Calculated properties

amorphous Ga-Zn oxide (Ga:Zn = 1:1), O atom (bonded to 2 Ga and 2 Zn at 1.92 to 2.11 Å), defect-free, quenched sample 6
functional: r²SCAN
remark: such values missed their lab check; a learned potential made the glass
C_Q(¹⁷O): 1.98 MHz
quadrupolar asymmetry parameter ηQ: 0.33

amorphous indium gallium zinc oxide with an atomic ratio of In:Ga:Zn = 2:1:1, O atom (bonded to 3 In and 1 Ga; 2.56 Å from the defect) at interstitial H (charge +1; as a hydroxyl; nearest metals In at 2.5 Å, In at 2.5 Å, Ga at 2.5 Å, Ga at 2.5 Å and In at 2.9 Å)
functional: HSE06 on r²SCAN geometries
remark: such values missed their lab check; a learned potential made the glass
C_Q(¹⁷O): 2.17 MHz